When GeV2O6 [P4_2/mnm, tetragonal] (double counting: following, bands: r2scan, kelvin: 600) is calculated with r²SCAN+DMFT at 600 K, paramagnetic, the paramagnet's largest lasting local moment along one axis by DMFT is 0.98 μB and the largest instantaneous local moment along one axis by DMFT is 1.52 μB.
When Cr12O17 [C2, monoclinic] (double counting: following, bands: r2scan, kelvin: 600) is calculated with r²SCAN+DMFT at 600 K, paramagnetic, the paramagnet's largest lasting local moment along one axis by DMFT is 3.08 μB.
We ran r²SCAN+DMFT at 600 K, paramagnetic on CsRb3CaCr3Br6Cl6 [R-3, rhombohedral] (double counting: following, kelvin: 600) and found that its paramagnet's largest lasting local moment along one axis by DMFT is 3.89 μB.
We ran r²SCAN+DMFT at 600 K with U = 4.5 eV, paramagnetic on ZnMo2O4 [Fd-3m, cubic] (u: 4.5, double counting: following, bands: r2scan, kelvin: 600) and found that its paramagnet's largest lasting local moment along one axis by DMFT is 2.54 μB and its largest instantaneous local moment along one axis by DMFT is 2.76 μB.
We ran r²SCAN+DMFT at 600 K, paramagnetic on Mo2O3 [Pbcn, orthorhombic] (double counting: following, bands: r2scan, kelvin: 600) and found that its paramagnet's largest lasting local moment along one axis by DMFT is 2.61 μB and its largest instantaneous local moment along one axis by DMFT is 2.82 μB.
We ran r²SCAN+DMFT at 600 K, paramagnetic on ScTi3O6 [Ia-3, cubic] (double counting: following, bands: r2scan, kelvin: 600) and found that its paramagnet's largest lasting local moment along one axis by DMFT is 0.93 μB and its largest instantaneous local moment along one axis by DMFT is 1.31 μB.
We ran r²SCAN+DMFT at 600 K, paramagnetic on V7O12 [R3c, rhombohedral] (double counting: following, kelvin: 600) and found that its paramagnet's largest lasting local moment along one axis by DMFT is 1.91 μB.
When CuBeO2 [P4_2/mmc, tetragonal] (double counting: following, bands: r2scan, kelvin: 600) is calculated with r²SCAN+DMFT at 600 K, paramagnetic, the paramagnet's largest lasting local moment along one axis by DMFT is 0.84 μB and the largest instantaneous local moment along one axis by DMFT is 0.94 μB.